Q: What does r²SCAN+rVV10 give for Mn6Ti8O25 (Pm-3m)?
A: The site magnetic moment (max.) is 3.14 Bohr magnetons and the μ_0M_s is 0.00 T.

Task: estimate the r2SCAN result for FeGe16Si6O44(PO4) (P1) (remark: the magnetic order is undecided).
Answer: site magnetic moment (max.) 3.72 Bohr magnetons

Task: estimate the r2SCAN result for KCu2H3P2O8F2 (C2/m).
Answer: site magnetic moment (max.) 0.73 Bohr magnetons, μ_0M_s 0.00 T and magnetic energy difference ΔE = E_other − E_FM (lowest-energy other order) -1 meV per magnetic atom

Task: estimate the r2SCAN result for NiIrAlGe2 (P4mm) (remark: the magnetic order is undecided).
Answer: site magnetic moment (max.) 0.33 Bohr magnetons, μ_0M_s 0.00 T, magnitude of the spin polarisation of the Fermi-level density of states 0.00 % and magnetic energy difference ΔE = E_other − E_FM (lowest-energy other order) -1 meV per magnetic atom

Q: What does r²SCAN+U give for LiMg7Ti8O24 (R3) (remark: the magnetic order is undecided)?
A: The site magnetic moment (max.) is 0.07 Bohr magnetons, the μ_0M_s is 0.03 T, the magnitude of the spin polarisation of the Fermi-level density of states is 81 % and the magnetic energy difference ΔE = E_other − E_FM (lowest-energy other order) is 3 meV per magnetic atom.

Q: What does r²SCAN+rVV10 give for K2Ca3Co8Ge8 (I4/mmm) (remark: the magnetic order is undecided)?
A: The site magnetic moment (max.) is 0.50 Bohr magnetons, the μ_0M_s is 0.00 T, the magnitude of the spin polarisation of the Fermi-level density of states is 0.00 % and the magnetic energy difference ΔE = E_other − E_FM (lowest-energy other order) is -1 meV per magnetic atom.

Q: What does r²SCAN+U give for Ag2MoO5 (C2/c)?
A: The site magnetic moment (max.) is 0.29 Bohr magnetons, the μ_0M_s is 0.00 T and the magnetic energy difference ΔE = E_other − E_FM (lowest-energy other order) is -6 meV per magnetic atom.

Task: estimate the r2SCAN result for Fe4GeTe (P-62m).
Answer: site magnetic moment (max.) 2.69 Bohr magnetons, μ_0M_s 1.17 T, magnitude of the spin polarisation of the Fermi-level density of states 38 % and magnetic energy difference ΔE = E_other − E_FM (lowest-energy other order) 17 meV per magnetic atom